DFT results

the reaction CH2CCHC* + O* → CHCCHC* + OH* on Rh(111)
functional: RPBE//rev-vdW-DF2
activation energy relative to the separately adsorbed reactants: 1.59 eV

a-InGaZnO (In:Ga:Zn = 1:1:4), O atom (bonded to 1 In, 1 Ga and 1 Zn; 3.44 Å from the defect) at an O vacancy holding one H (charge +1; as H on metal; the missing O was bonded to 1 Ga and 3 Zn; nearest metals Ga at 1.7 Å, Zn at 1.9 Å, Zn at 2.5 Å, Zn at 2.6 Å and Zn at 3.2 Å)
functional: HSE06 on r²SCAN geometries
remark: such values missed their lab check; a learned potential made the glass; includes a lasting rearrangement of the glass; the sign means little, as η is near 1
¹⁷O quadrupolar coupling constant C_Q: 4.73 MHz

a-InGaZnO (In:Ga:Zn = 1:3:2), Ga atom (bonded to 4 O; 3.93 Å from the defect) at an O vacancy holding one H (charge -1; as H on metal; the missing O was bonded to 3 Ga; nearest metals Ga at 1.6 Å, Ga at 1.8 Å, Ga at 2.1 Å, Ga at 3.4 Å and Ga at 3.6 Å)
functional: DFT (r2SCAN)
remark: not checked against measurements; a learned potential made the glass; metals trap two of the electrons, and in HSE06 such forms are almost never as stable as charge +1; without the cell's charged background, about 0.2 eV higher per unit of positive charge; with the core hole its sign may differ
initial-state Ga 1s core-level binding energy shift relative to the Ga average in the defect-free film: -0.09 eV
Ga 1s binding energy shift without final-state effects, relative to the same atom in the absence of the defect: -0.07 eV

tungstenite (tungsten disulfide) in P6_3/mmc, No. 194, H substituting for S (H_S)
functional: DD-RSH-CAM
remark: this method missed its lab check
trap level Et − Ev (+1/0): 0.29 eV
trap depth Ec − Et (+1/0): 1.33 eV
trap level Et − Ev (0/−1): 0.98 eV
trap depth Ec − Et (0/−1): 0.64 eV

a-InGaZnO (In:Ga:Zn = 4:2:3), O atom (bonded to 1 In, 1 Ga and 2 Zn at 1.88 to 2.34 Å), defect-free, quenched sample 3
functional: r²SCAN with semicore states
remark: such values missed their lab check; a learned potential made the glass
¹⁷O quadrupolar coupling constant C_Q: -1.30 MHz

amorphous WO3 with an OH density of 4.1 nm⁻², as a model of native W oxide, (dimethylamino)trimethylsilane adsorbed, 1.46 nm² cell
functional: rev-vdW-DF2//r²SCAN+rVV10
remark: not checked against measurements; one patch of a glass that a learned potential made
molecular adsorption energy (negative if bound): -0.72 eV

reaction 1/2 [CoCl2]2(g) + 6 SiHCl3(g) → CoSi(s) + 5 SiCl4(g) + 3 H2(g)
functional: RPBE//rev-vdW-DF2
remark: this method missed its lab check, putting depositions too far uphill
ΔE_rxn (electronic): -2.41 eV
Gibbs reaction energy at 200 °C, all gases at 1 bar each: -2.60 eV
Gibbs reaction energy at 300 °C, all gases at 1 bar each: -2.62 eV
Gibbs reaction energy at 400 °C, all gases at 1 bar each: -2.64 eV

AlN(0001), with three F for every four top Al atoms, reacted AlMe2Cl (split into C2H6Al (on Al and F) and Cl (on Al)), coverage 1.00 per nm²
functional: r²SCAN on r²SCAN+rVV10 geometries
remark: the slab has an unscreened polarization field; other products may be lower
change in vacuum level on adsorption (after minus before): 0.05 eV

the gas-phase dissociative electron attachment e⁻ + ReI2 → ReI⁻ + I
functional: CCSD(T)//ωB97X-D3(BJ)
remark: not checked against measurements
Eth (thermochemical, 0 K): 1.31 eV

TiO2 in the rutile structure with Sn occupying 1 of the Ti sites in 8 formula units, (101) film clamped to the lattice of SnO2, space group P1
functional: HSE06 on r²SCAN+rVV10 geometries
remark: not checked against measurements; for one orientation of the dopants
theoretical band-gap energy: 3.70 eV

the reaction HN(CH3)2* → N(CH3)2* + H* on N/Ti-terminated TiN(100)
functional: harmonic transition-state theory on r²SCAN+rVV10//rev-vdW-DF2
remark: the same calculation in rev-vdW-DF2 missed its lab check on barriers
log10 k_fwd (s⁻¹) at 200 °C: 2.8
log10 k_fwd (s⁻¹) at 300 °C: 4.5
log10 k_fwd (s⁻¹) at 400 °C: 5.7
log10(k_rev/s⁻¹) at 300 °C, per site at unit coverages: 6.2
log10 of the reactive sticking coefficient at 300 °C: -3.0

Mg at an Ta site in a-Cu50Ta50, mean over sites
functional: PBEsol on r²SCAN geometries
remark: the same calculation in r2SCAN missed its lab check; a learned potential made the glass; only 1 site gave a value; sites were chosen for an easy hop of the host's atom
Ea(vacancy hop) − Ea(Ta self-hop), from barrier difference minus vacancy binding: -1.24 eV

gas-phase dissociative electron attachment e⁻ + AlMe2(dmp) → AlMe(dmp) + CH3⁻, dmp: 3-dimethylaminopropyl
functional: ωB97M-V//ωB97X-D3(BJ)
remark: not checked against measurements
Eth (thermochemical, 0 K): 3.75 eV

the (31-43) twin boundary in hcp Hf
functional: DFT (r2SCAN)
remark: not checked against measurements; may depend on the cell's size; the boundary is a wide layer
Griffith work of fracture to the crystal's plain, relaxed surfaces: 3.23 J m⁻²

the reaction Ni(CH2CHCH2)(Cp)* + H* → Ni(CH2CHCH2)* + CpH* on Ni/Si-terminated NiSi(010) (axes b < a < c)
functional: r²SCAN+rVV10//rev-vdW-DF2
remark: this method puts whole depositions too far uphill
ΔE_rxn (species adsorbed separately): -2.50 eV

the reaction C2H6* → C2H5* + H* on Al/Ni-terminated NiAl(110)
functional: rev-vdW-DF2
d(C–H) at the transition state for the bond being cleaved: 1.65 Å
TS imaginary mode frequency with a frozen slab (absolute value): 991 1/cm
net Bader charge of the adsorbate at the transition state: -0.24 e
ZPVE correction to the forward barrier height: -0.16 eV

the gas-phase protolysis TiCl4 + CH3CH(CH3)OH → Ti(CH3CH(CH3)O)Cl3 + HCl
functional: transition-state theory with Eckart tunneling on PW6B95-D3(BJ)//ωB97X-D3(BJ)
remark: the same calculation in ωB97M-V missed its lab check on rates
log10 of the high-pressure-limit rate constant (cm³ molecule⁻¹ s⁻¹) at 100 °C: -16.7
log10 of the high-pressure-limit rate constant (cm³ molecule⁻¹ s⁻¹) at 200 °C: -16.3
log10 of the high-pressure-limit rate constant (cm³ molecule⁻¹ s⁻¹) at 300 °C: -16.1
log10 of the high-pressure-limit rate constant (cm³ molecule⁻¹ s⁻¹) at 400 °C: -15.9

amorphous InGaZnO4, O atom (of a hydroxyl; neighbours Ga at 1.87 Å (which has 4 O), In at 2.21 Å (6 O); H at 0.991 Å; 0.99 Å from the defect) at interstitial H (charge +1; as a hydroxyl; nearest metals Ga at 2.4 Å, Ga at 2.5 Å, In at 2.5 Å, In at 2.6 Å and Zn at 3.3 Å)
functional: HSE06 on r²SCAN geometries
remark: such values missed their lab check; a learned potential made the glass
¹⁷O quadrupolar coupling constant C_Q: 6.91 MHz
electric-field-gradient (EFG) asymmetry η: 0.61

Nb6Zn7 in R-3m
functional: optB88-vdW//rev-vdW-DF2
remark: not checked against measurements
harmonic-level free energy change on formation from the elements at 200 °C: -0.089 eV atom⁻¹
harmonic-level free energy change on formation from the elements at 300 °C: -0.081 eV atom⁻¹
harmonic-level free energy change on formation from the elements at 400 °C: -0.074 eV atom⁻¹

wurtzite cadmium selenide, Y substituting for Cd (Y_Cd)
functional: hybrid DFT (HSE06)
remark: a further charge may be stable; this method missed its lab check
most positive stable charge: 1 e
minimum stable charge q_min: 0.00 e

gas-phase electron-impact dissociative ionization Si2HCl5 + e⁻ → SiCl3SiHCl⁺ (rearranged) + Cl + 2e⁻, parent molecule: pentachlorodisilane
functional: CCSD(T)//ωB97X-D3(BJ)
remark: not checked against measurements
Eth (thermochemical, 0 K): 12.14 eV

o-hafnium oxide in Pca2_1, No. 29, Cr substituting for Hf (Cr_Hf)
functional: r²SCAN with HSE06 band edges
remark: a further charge may be stable; this method missed its lab check
most positive stable charge: 2 e

P21/c ZrO2 with 6.25% of the cations replaced by Si, stress-free, one quasi-random Zr30Si2O64 cell
functional: DFT (r2SCAN)
remark: not checked against measurements
shortest edge length of the pseudo-cubic unit cell: 5.151 Å
middle pseudocubic lattice parameter: 5.188 Å
long-axis lattice parameter of the pseudocubic cell: 5.379 Å

amorphous SiOCN with 11 at.% H (Si40O40N18C10H14 model), one NO molecule, at one cell's bottleneck, in a ring of 9 Si, 2 C, 4 N and 3 O atoms, centred 1.96 Å from the nearest atom of the undisturbed glass, closest contact N to H 2.33 Å, at the transition state
functional: r²SCAN+rVV10
remark: the glass is a bond-switching model; the search can miss sites where the gas takes an electron or reacts
harmonic vibrational frequency of the guest's highest mode with the glass atoms frozen: 1920 1/cm
rigid-host harmonic frequency ω of guest mode 2 (in descending order of frequency): 280 1/cm
3rd highest harmonic vibrational wavenumber of the guest in the rigid glass: 240 1/cm
4th highest harmonic frequency of the guest (host atoms fixed): 220 1/cm
5th highest harmonic frequency of the guest (host atoms fixed): 130 1/cm

acid hydrolysis of the Si–C bond in the low-k organosilicate cluster model SiF3-CH3 by aqueous H3O⁺, 1 further explicit water, etchant at 1 mol/L, associative path
functional: PBE0-D3(BJ)/SMD//B3LYP-D4
remark: this method missed its lab check; the change with temperature is unreliable; with so few waters the separated reactants lie too high, so the etchant seems too reactive
common logarithm of the transition-state theory (TST) rate per bond per second in 1 molar etchant at 80 °C: -18.2
common logarithm of the transition-state theory (TST) rate per bond per second in 1 molar etchant at 160 °C: -13.9

B3 aluminum antimonide, Cu substituting for Al (Cu_Al), charge -2, no free-carrier scattering
functional: HSE06 (partly with r²SCAN force constants) + T-matrix and Boltzmann transport
remark: the same calculation in r2SCAN missed its lab check on dopants that give free carriers; the defect's scattering is probably a little low
critical defect concentration for a 10% drop in κL at 300 K: 7.5e+18 per cm³
critical defect concentration for a 50% drop in κL at 300 K: 1.1e+20 per cm³

P21/c Hf0.5Zr0.5O2 with 6.25% of the cations replaced by Si, clamped to the polar phase's (001) plane at -2% biaxial strain, in its own lowest orientation, one quasi-random Hf15Zr15Si2O64 cell
functional: r²SCAN+rVV10
remark: the monoclinic phase is strongly distorted
CN_eff(O): 3.1
mean interatomic distance from O to its bonded neighbors: 2.070 Å

a-InGaZnO (In:Ga:Zn = 1:2:1), O atom (bonded to 1 In, 2 Ga and 1 Zn; 2.94 Å from the defect) at interstitial H (charge -1; as H on metal; nearest metals Ga at 1.6 Å, Ga at 2.4 Å, Ga at 2.7 Å, Ga at 2.8 Å and Zn at 3.4 Å)
functional: DFT (r2SCAN)
remark: such values missed their lab check; a learned potential made the glass; usually not the lowest form at this charge
¹⁷O quadrupolar coupling constant C_Q: 1.81 MHz
electric-field-gradient (EFG) asymmetry η: 0.44

gas-phase reaction GaMe2(nBu) → GaHMe2 + C4H8, C4H8: 1-butene
functional: transition-state theory on ωB97M-V//PBE0-D3(BJ)
remark: not checked against measurements
base-10 logarithm of the high-pressure limiting rate constant (in s⁻¹) at 200 °C: -2.6
base-10 logarithm of the high-pressure limiting rate constant (in s⁻¹) at 300 °C: 0.2
base-10 logarithm of the high-pressure limiting rate constant (in s⁻¹) at 400 °C: 2.1

amorphous InZnO_x (In/Zn = 1/5), O atom (bonded to 4 Zn; 3.36 Å from the defect) at an O vacancy (charge 0; the missing O was bonded to 4 Zn; nearest metals Zn at 1.4 Å, Zn at 1.7 Å, Zn at 2.1 Å, Zn at 2.5 Å and Zn at 3.6 Å)
functional: DFT (r2SCAN)
remark: such values missed their lab check; a learned potential made the glass; the sign means little, as η is near 1
¹⁷O quadrupolar coupling constant C_Q: 3.68 MHz
electric-field-gradient (EFG) asymmetry η: 0.99

aluminum-doped HfO2 in the polar Pca2_1 phase, Al on 6.25% of cation sites with compensating V_O on 1.56% of O sites, (111) film at -1% biaxial strain, one quasi-random Hf30Al2O63 cell, uniform polarization reversal with the polar and spacer layers swapping roles
functional: DFT (PBEsol)
remark: the same calculation in r2SCAN+rVV10 missed its lab check; another path to the same state is lower; real films switch at far lower fields
intrinsic coercive field from the maximum slope of the switching path, forward: 9.3 MV/cm
intrinsic switching field from the maximum slope of the energy path, backward: 8.1 MV/cm

amorphous Al2O3 with 7.2 OH/nm², reaction OH* + benzotriazole → C6H4N3* + H2O, 1.11 nm² cell
functional: ωB97M-V//r²SCAN+rVV10
remark: r2SCAN+rVV10 missed its lab check on barriers; a higher saddle may lie on the way; includes a surface proton's move; one patch of a glass that a learned potential made; other bonds change too; the slab has a lower form
activation energy from the adsorbed state: 0.57 eV